Calculated properties

r2SCAN+rVV10 gives a top Ga atom (originally bonded to 5 F) carrying 3 H (the surface has 3 F fewer) on GaF3(01-12) at its fivefold site (2.01 nm² cell) (remark: a state may be metastable) a Bader charge of the Ga atom of 1.67 e, a total Bader charge of the ligands of -1.16 e, an outward displacement of the Ga atom of 0.38 Å, a shortest surface bond of the Ga atom of 1.94 Å and a remaining surface coordination of the Ga atom, ligands excluded of 3.

DFT-HSE06 predicts that Pd on Ga's site in zinc-blende GaP [F-43m] (charge 0, spin 3/2, about Td symmetry, nucleus: Ga with 4 P at 2.36 to 2.37 Å, 3.84 Å from the atom with the most spin, mean of 12 alike) (remark: the ground state is unsure; the isotropic part lacks core polarization) has a principal value of A(⁶⁹Ga) closest to zero of 3.03 MHz, a gallium-69 hyperfine parameter along the principal axis of second-strongest coupling of 3.44 MHz and a gallium-69 hyperfine parameter along the principal axis of strongest coupling of 8.60 MHz.

r2SCAN on HSE06 geometries gives the fluorine-nitrogen pair (F_O–N_O) in hexagonal La₂O₃ (charge -1, spin 1/2, on the O site with 6 La at a mean 2.73 Å and the O site with 4 La at a mean 2.39 Å, about Cs symmetry, nucleus: O with 4 La at 2.32 to 2.46 Å, 2.46 Å from the atom with the most spin, mean of 2 alike) (remark: this charge is never the stable one; the defect's images may have set the spin's place; the sign means little, as η is near 1) an electric quadrupole interaction constant eQV_zz/h of O-17 of 0.94 MHz.

PBEsol ΔSCF on HSE06 geometries gives an O atom (bonded to 4 Al at 1.94 to 2.17 Å; 2.7 Å from the defect's centre; 2.0 Å into the amorphous Al2O3 from the interface) at an O vacancy (charge +2; 1.9 Å into the amorphous Al2O3 from the interface) in a stack of non-crystalline Al₂O₃ layer over a non-crystalline InGa₃Zn₂O₈ underlayer (remark: atoms' shifts narrowly missed their lab check; one small model of the interface) an O 1s BE shift vs. the same atom without the defect of 1.07 eV, an O 1s core-level shift in the initial-state approximation, with respect to the same atom in the absence of the defect of 1.12 eV and an O 1s chemical shift due to final-state effects, relative to the same atom in the defect-free system of -0.05 eV.

HSE06 on r2SCAN+rVV10 geometries gives a ZrS₂ monolayer on a polar single-layer CuBiP₂S₆ substrate (√3×√3/1×1 supercell, twist angle 30°, polar layer strained to match, its polarization pointing away from ZrS₂, which is on its Cu-free side) (remark: not checked against measurements) a VBM energy difference ΔE_VBM (ZrS₂ minus polar layer) of -0.262 eV, an E_VBM(ZrS₂) − E_vac(below the polar layer) of -6.811 eV, an energy of the ZrS₂ conduction band minimum minus that of the polar layer of -1.158 eV and a conduction band minimum of ZrS₂ relative to the vacuum level below the polar layer of -4.786 eV.

DFT-HSE06 predicts that Mg on Si's site next to S on O's site in alpha-quartz SiO2 [P3221] (in its lowest form at each charge) (remark: the supercell may bias an open shell's anisotropy; not checked against measurements) has an ε(0/-1) − E_VBM at ΔV/V = -1.5% (hydrostatic) of 3.978 eV, an ε(0/-1) − E_VBM at ΔV/V = +1.5% (hydrostatic) of 3.859 eV, a (0/-1) charge transition level above the VBM at -2% biaxial strain in the (001) plane of 4.184 eV, a (0/-1) charge transition level above the VBM at +2% biaxial strain in the (001) plane of 3.609 eV, a Fermi level above E_V at which the stable charge state changes between 0 and -1, for the lowest-energy defect orientation at -1% strain under uniaxial stress along [100] of 3.981 eV and a Fermi level above E_V at which the stable charge state changes between 0 and -1, for the lowest-energy defect orientation at +1% strain under uniaxial stress along [100] of 3.890 eV.

LAK on r2SCAN geometries gives a Zn atom (bonded to 4 O; to 5 O without the defect; 2.67 Å from the defect) at interstitial H (charge -1; as a hydroxyl; nearest metals Zn at 2.5 Å, Zn at 2.7 Å, Zn at 2.8 Å, Zn at 2.8 Å and Ga at 3.0 Å) in amorphous In-Ga-Zn-O (In:Ga:Zn = 1:1:4) (remark: such values missed their lab check; a learned potential made the glass; metals trap two of the electrons, and in HSE06 such forms are almost never as stable as charge +1) a QCC C_Q for Zn-67 of -26.4 MHz.

RPBE predicts that Ga on Ge's site next to Si on Ge's site in diamond-cubic Ge [Fd-3m] (at the measured lattice, charge -1, C3v symmetry) has a Si–Ga bond length at the defect (64-site supercell, single k-point) of 2.379 Å.

DFT-r2SCAN predicts that an O atom (bonded to 4 In; 2.85 Å from the defect) at interstitial H (charge +1; as a hydroxyl; nearest metals In at 2.6 Å, In at 2.6 Å, In at 2.6 Å, In at 2.8 Å and Zn at 2.8 Å) in amorphous oxide of In and Zn in the atomic ratio 5:1 (remark: such values missed their lab check; a learned potential made the glass; includes a lasting rearrangement of the glass) has a NQCC C_Q for ¹⁷O of -2.53 MHz and an electric-field-gradient (EFG) asymmetry η of 0.71.

DFT-PBEsol predicts that randomly placed interstitial B atoms in Al3Sc [Pm-3m] (2.9 per 100 lattice sites) has a density of 3.06 g/cm3 and a (V − V_perfect)/V_perfect at equal number of lattice sites (uncertainty ≥ 0.5 pp) of 1.9 %.

RPBE on rescaled PBEsol geometries gives a freestanding 1.19 nm thick membrane with (0001) surface orientation, made of Co [P6₃/mmc, hexagonal] (thickness: 6 atomic layers, top-side adsorbate: ordered N at 9.6 atoms/nm², temperature: 300 K, transport direction: [112̄0]) (remark: not checked against measurements) a ballistic conductance per unit width at E − E_F = -0.2 eV of 13.6 G₀/nm, a ballistic conductance per unit width at E − E_F = -0.1 eV of 13.6 G₀/nm, a ballistic conductance per unit width at E − E_F = +0.1 eV of 13.5 G₀/nm and a ballistic conductance per unit width at E − E_F = +0.2 eV of 13.8 G₀/nm.

HSE06 on r2SCAN geometries predicts that an In atom (neighbours O at 2.06, 2.13, 2.16, 2.17 and 2.25 Å; nearest metal Zn at 3.05 Å; 5.23 Å from the defect) at an O vacancy holding one H (charge 0; as H on metal; the missing O was bonded to 2 Ga and 1 Zn; nearest metals Ga at 1.7 Å, Zn at 1.9 Å, Ga at 2.3 Å, Zn at 3.0 Å and In at 3.4 Å) in amorphous In-Ga-Zn-O (In:Ga:Zn = 2:1:2) (remark: a learned potential made the glass; it may ionize in a larger cell; this form is never the stable one in HSE06) has a s-channel spin population in the atom's projector augmented-wave sphere of 0.006 electrons, a p spin population ρ_p inside the atom's PAW sphere of 0.000 electrons and a d component of the site-projected spin magnetisation (PAW sphere) of 0.000 electrons.

DFT-HSE06 gives the nitrogen-yttrium pair (N_O–Y_Hf) in m-HfO₂ (charge +3, spin 1/2, on the O site with 3 Hf at a mean 2.08 Å, about C1 symmetry, nucleus: O with 1 N at 1.34 Å, 2 Hf at 2.20 to 2.49 Å and 1 Y at 2.30 Å, 1.34 Å from the atom with the most spin) a p contribution to the site's PAW-sphere spin magnetisation of 0.121 electrons.

HSE06 on r2SCAN geometries gives Ge substituting for Sb at the Sb core of a 30° Shockley partial in GaSb [F4̄3m, cubic] (Burgers vector 1/6⟨112⟩, line along ⟨110⟩, glide plane (111), core structure: glide set, with its core atoms paired along the line, one defect per 17.3 Å of line) (remark: not checked against measurements; an electronic state is unsure) a most stable charge state at the dislocation core with the Fermi level at mid-gap of -1 e and a most stable charge state in the bulk with the Fermi level at mid-gap of -1 e.

r2SCAN on HSE06 geometries predicts that Ru on Ti's site in rutile TiO2 [P42/mnm] (charge -1, spin 1/2, about D2h symmetry, nucleus: O with 3 Ti at 1.93 to 2.01 Å, 4.08 Å from the atom with the most spin, mean of 8 alike) has an electric quadrupole interaction constant eQV_zz/h of O-17 of 1.39 MHz and a Voronoi spin population of the atom of 0.002 electrons.

PBEsol + non-self-consistent spin-orbit coupling on rescaled r2SCAN geometries predicts that a freestanding 0.83 nm thick membrane with (110) surface orientation, made of PtAl₂ [Fm3̄m, cubic] (number of atomic layers: 4, T: 300 K, transport axis: [11̄0]) (remark: not checked against measurements) has a ballistic conductance per unit width at E − E_F = -0.2 eV of 6.22 G₀/nm, a ballistic conductance per unit width at E − E_F = -0.1 eV of 6.68 G₀/nm, a ballistic conductance per unit width at E − E_F = +0.1 eV of 6.29 G₀/nm and a ballistic conductance per unit width at E − E_F = +0.2 eV of 6.24 G₀/nm.